Calculations on Mg₃ZnS₃Se (space group P3m1, No. 156) with DFT (PBEsol) yield a formation enthalpy of -1.20 eV atom⁻¹.
Calculations on At2I (space group C2) with rVV10 yield an average of the 2 shortest interatomic distances from the I site of 3.077 angstrom.
With rVV10, we obtain for PbSH₂ (space group Cm, No. 8) a cell volume per atom of 20.9 Å³/atom.
Calculations on Sc₂AgZn (space group P4/mmm, No. 123) with WC yield a DOS within ~0.2 eV of E_F of 0.866 states/eV per atom and a Fermi-surface average of v_F of 2.595 10⁵ m/s.
With PBEsol+DMFT, we obtain for TiZrS3Se (space group Cm) a maximum dynamically screened moment of a d shell in the paramagnetic state of 0.017 Bohr magnetons and a highest instantaneous on-site magnetic moment of the d electrons of 1.440 Bohr magnetons.
Calculations on Rb4AuBr3 (space group Cmmm) with DFT (PBEsol) yield a Voigt–Reuss–Hill shear modulus of 6.43 GPa, a Hill-averaged Young's modulus of 16.58 GPa, a Poisson's ratio (Voigt–Reuss–Hill average) of 0.289, a polycrystalline P-wave velocity of 2.325 km s⁻¹ and a transverse wave speed c_T in a polycrystalline solid of 1.266 km s⁻¹.
Calculations on WC-type ZrS (+2% biaxial strain in (101̄0), no Poisson relaxation) with DFT-LDA (remark: without LO-TO splitting) yield a maximum zone-center phonon frequency (no LO-TO splitting) of 320 1/cm.
Calculations on Ti₃SnO₈ (space group C222, No. 21) with DFT (r2SCAN) yield an average bond length from Sn to its 6 closest atoms of 2.042 angstrom.
Calculations on Cs2TlInCl4 (space group P2/m) (on the lattice of Cs2TlInBr4) with hybrid DFT (HSE06) (remark: without LO-TO splitting) yield a maximum zone-center phonon frequency (no LO-TO splitting) of 118 1/cm.
With HSE06+D3(BJ), we obtain for Sc3Br2ClI6 (space group Cm) a Voigt–Reuss–Hill shear modulus of 3.81 GPa, a Hill-averaged Young's modulus of 10.11 GPa, a maximum phonon frequency at Γ (simulation cell) of 434.7 1/cm, a mixing enthalpy with respect to Cm ScBrI₂ and Cm ScClI₂ of 0.128 meV/atom and a Poisson's ratio (Voigt–Reuss–Hill average) of 0.326.
Calculations on FeIrRhGe (space group F4̄3m, No. 216) with SevenNet-0 (machine-learned potential) yield a cell volume per atom of 14.0 Å³/atom.
With OFR2, we obtain for Sr₃Hg₂Mg₂P₄ (space group P3̄m1, No. 164) a cell volume per atom of 24.2 Å³/atom.
With DFT (r2SCAN), we obtain for Ba₃Mn₂O₅ (space group Immm, No. 71) (remark: not the ground state) a magnetic moment per atom of 0.69 μ_B/atom.
Calculations on D022 TaAl3 (space group I4/mmm) (-1% biaxial strain in the (100) plane) with hybrid DFT (HSE06) yield a DOS within ~0.2 eV of E_F of 0.103 states/eV per atom, an energy relative to the unstrained structure of 3.024 meV/atom and an average in-plane stress (σ_xx + σ_yy)/2 (tensile > 0) of -3.179 GPa.
Calculations on Zn₂GeSiP₄ (space group I4̄, No. 82) with DFT-LDA yield a formation enthalpy of -0.28 eV atom⁻¹.
Calculations on AgAlSnS₄ (space group I4̄, No. 82) with HSE12s yield a theoretical bandgap of 2.90 eV.